Computed values

C$_{16}$H$_{12}$Cl$_{2}$O$_{2}$ (#2) by r²SCAN+SOC => VB spin splitting 0.00 meV, valence-band spin-splitting constant 0.00 eV Å, energy separation of the spin-split conduction bands 0.00 meV, conduction-band spin-splitting coefficient α 0.00 eV Å
In$_{2}$Ti$_{2}$O$_{7}$ (#12) by r²SCAN+SOC => VB spin splitting 0.00 meV, valence-band spin-splitting constant 0.00 eV Å, energy separation of the spin-split conduction bands 0.00 meV, conduction-band spin-splitting coefficient α 0.00 eV Å
Rb$_{2}$TeSe$_{2}$ (#36) by r²SCAN+SOC => VB spin splitting 0.00 meV, energy separation of the spin-split conduction bands 20 meV, conduction-band spin-splitting coefficient α 0.61 eV Å
SnGe$_{2}$Se$_{2}$S (#36) by r²SCAN+SOC => VB spin splitting 0.00 meV, valence-band spin-splitting constant 0.06 eV Å, energy separation of the spin-split conduction bands 8 meV, conduction-band spin-splitting coefficient α 0.06 eV Å
C$_{2}$H$_{6}$KNO$_{4}$S$_{2}$ (#14) by r²SCAN+SOC => VB spin splitting 0.00 meV, valence-band spin-splitting constant 0.00 eV Å, energy separation of the spin-split conduction bands 0.00 meV, conduction-band spin-splitting coefficient α 0.00 eV Å
Ba$_{5}$Ga$_{4}$Se$_{10}$ (#42) by r²SCAN+SOC => VB spin splitting 3 meV, valence-band spin-splitting constant 0.06 eV Å, energy separation of the spin-split conduction bands 11 meV
BaSr2H6 (Immm) by r²SCAN+SOC => VB spin splitting 0.00 meV, valence-band spin-splitting constant 0.00 eV Å, energy separation of the spin-split conduction bands 0.00 meV, conduction-band spin-splitting coefficient α 0.00 eV Å
C$_{2}$H$_{7}$NO$_{3}$S (#14) by r²SCAN+SOC => VB spin splitting 0.00 meV, valence-band spin-splitting constant 0.00 eV Å, energy separation of the spin-split conduction bands 0.00 meV, conduction-band spin-splitting coefficient α 0.00 eV Å
Rb$_{6}$BrCl$_{2}$F$_{3}$ (#12) by r²SCAN+SOC => VB spin splitting 0.00 meV, valence-band spin-splitting constant 0.00 eV Å, energy separation of the spin-split conduction bands 0.00 meV, conduction-band spin-splitting coefficient α 0.00 eV Å
Cs$_{2}$TlSb (#44) by r²SCAN+SOC => VB spin splitting 210 meV, valence-band spin-splitting constant 1.9 eV Å, energy separation of the spin-split conduction bands 53 meV
AgTiVO$_{5}$ (#15) by r²SCAN+SOC => VB spin splitting 0.00 meV, valence-band spin-splitting constant 0.00 eV Å, energy separation of the spin-split conduction bands 0.00 meV, conduction-band spin-splitting coefficient α 0.00 eV Å
Ba$_{7}$Zr(BO$_{3}$)$_{6}$ (#148) by r²SCAN+SOC => VB spin splitting 0.00 meV, valence-band spin-splitting constant 0.00 eV Å, energy separation of the spin-split conduction bands 0.00 meV, conduction-band spin-splitting coefficient α 0.00 eV Å
Tl$_{6}$TeO$_{6}$ (#148) by r²SCAN+SOC => VB spin splitting 0.00 meV, valence-band spin-splitting constant 0.00 eV Å, energy separation of the spin-split conduction bands 0.00 meV, conduction-band spin-splitting coefficient α 0.00 eV Å
MgCdO2 (R3m) by r²SCAN+SOC => VB spin splitting 0.00 meV, energy separation of the spin-split conduction bands 0.00 meV
C10H16Cl3N5Os (C2/c) by r²SCAN+SOC => VB spin splitting 0.00 meV, valence-band spin-splitting constant 0.00 eV Å, energy separation of the spin-split conduction bands 0.00 meV, conduction-band spin-splitting coefficient α 0.00 eV Å
Ac$_{2}$O$_{2}$(CN$_{2}$) (#164) by r²SCAN+SOC => VB spin splitting 0.00 meV, valence-band spin-splitting constant 0.00 eV Å, energy separation of the spin-split conduction bands 0.00 meV, conduction-band spin-splitting coefficient α 0.00 eV Å
C15H17N3O4S (P21) by r²SCAN+SOC => VB spin splitting 0.00 meV, energy separation of the spin-split conduction bands 0.00 meV
Na2LiVS4 (Pmn21) by r²SCAN+SOC => VB spin splitting 0.00 meV, energy separation of the spin-split conduction bands 0.00 meV
KSbH$_{2}$Br$_{8}$ (#2) by r²SCAN+SOC => VB spin splitting 0.00 meV, valence-band spin-splitting constant 0.00 eV Å, energy separation of the spin-split conduction bands 0.00 meV, conduction-band spin-splitting coefficient α 0.00 eV Å
Fr2YAgF6 (Fm-3m) by r²SCAN+SOC => VB spin splitting 0.00 meV, valence-band spin-splitting constant 0.00 eV Å, energy separation of the spin-split conduction bands 0.00 meV, conduction-band spin-splitting coefficient α 0.00 eV Å
Th$_{2}$CCl$_{3}$ (#12) by r²SCAN+SOC => VB spin splitting 0.00 meV, valence-band spin-splitting constant 0.00 eV Å, energy separation of the spin-split conduction bands 0.00 meV, conduction-band spin-splitting coefficient α 0.00 eV Å
Rb$_{4}$PdP$_{2}$S$_{8}$ (#2) by r²SCAN+SOC => VB spin splitting 0.00 meV, valence-band spin-splitting constant 0.00 eV Å, energy separation of the spin-split conduction bands 0.00 meV, conduction-band spin-splitting coefficient α 0.00 eV Å
C$_{2}$H$_{2}$BNF$_{4}$ (#4) by r²SCAN+SOC => VB spin splitting 0.00 meV, energy separation of the spin-split conduction bands 1 meV
C$_{8}$H$_{8}$O$_{3}$ (#9) by r²SCAN+SOC => VB spin splitting 0.00 meV, energy separation of the spin-split conduction bands 0.00 meV
Cs$_{4}$GeO$_{4}$ (#2) by r²SCAN+SOC => VB spin splitting 0.00 meV, valence-band spin-splitting constant 0.00 eV Å, energy separation of the spin-split conduction bands 0.00 meV, conduction-band spin-splitting coefficient α 0.00 eV Å
CaMgSbI (#166) by r²SCAN+SOC => VB spin splitting 0.00 meV, valence-band spin-splitting constant 0.00 eV Å, energy separation of the spin-split conduction bands 0.00 meV, conduction-band spin-splitting coefficient α 0.00 eV Å
Rb$_{3}$YF$_{6}$ (#139) by r²SCAN+SOC => VB spin splitting 0.00 meV, valence-band spin-splitting constant 0.00 eV Å, energy separation of the spin-split conduction bands 0.00 meV, conduction-band spin-splitting coefficient α 0.00 eV Å
K3Lu(PO4)2 (P21/m) by r²SCAN+SOC => VB spin splitting 0.00 meV, valence-band spin-splitting constant 0.00 eV Å, energy separation of the spin-split conduction bands 0.00 meV, conduction-band spin-splitting coefficient α 0.00 eV Å
KAgSeO4 (P31c) by r²SCAN+SOC => VB spin splitting 0.00 meV, energy separation of the spin-split conduction bands 0.00 meV
LiC$_{5}$H$_{3}$O$_{4}$N$_{2}$·H$_{2}$O (#1) by r²SCAN+SOC => VB spin splitting 1 meV, energy separation of the spin-split conduction bands 0.00 meV
C$_{17}$H$_{14}$S (#2) by r²SCAN+SOC => VB spin splitting 0.00 meV, valence-band spin-splitting constant 0.00 eV Å, energy separation of the spin-split conduction bands 0.00 meV, conduction-band spin-splitting coefficient α 0.00 eV Å
ordered Ba$_{1.5}$Sr$_{0.5}$Ge (#72) by r²SCAN+SOC => VB spin splitting 0.00 meV, valence-band spin-splitting constant 0.00 eV Å, energy separation of the spin-split conduction bands 0.00 meV, conduction-band spin-splitting coefficient α 0.00 eV Å